Simulation summary

Within HSE06, the Si_C-V_C complex in 4H-silicon carbide (4H polytype, charge +1, spin 1/2, on the quasi-cubic site of C and the quasi-cubic site of C, about C1 symmetry, nucleus: Si with 3 C at 1.87 to 1.92 Å and 1 Si at 2.56 Å, 3.3 Å from the atom with the most spin) (remark: the isotropic part lacks core polarization) is found to have a principal ²⁹Si hyperfine value (smallest in size) of -28.1 MHz, a principal ²⁹Si hyperfine value (middle in size) of -28.8 MHz and a principal ²⁹Si hyperfine value (largest in size) of -49.2 MHz.
Within HSE06, the S_Si-Clᵢ complex in silicon-I (charge 0, spin 1/2, about Cs symmetry, nucleus: Si with 4 Si at 2.35 to 2.36 Å, 3.4 Å from the atom with the most spin) (remark: the isotropic part lacks core polarization) is found to have a principal ²⁹Si hyperfine value (smallest in size) of -30.1 MHz, a principal ²⁹Si hyperfine value (middle in size) of -33.3 MHz and a principal ²⁹Si hyperfine value (largest in size) of -35.8 MHz.